DFT results

Formula & Space group & Functional & Remark & Result \\
\hline
HfZrRu2O8 & C222 & SevenNet-l3i5 (machine-learned potential) & not the ground state & arithmetic mean of the Voigt and Reuss shear moduli 35.67 GPa; E$_{VRH}$ 101.1 GPa \\
ZnSiO$_{3}$ & R32, no. 155 & MACE-MPA-0 (machine-learned potential) & - & arithmetic mean of the Voigt and Reuss shear moduli 77.69 GPa; E$_{VRH}$ 206.9 GPa; c$_{11}$ 314.8 GPa; c$_{12}$ 191.9 GPa; c$_{13}$ 102.8 GPa; c$_{33}$ 417.8 GPa \\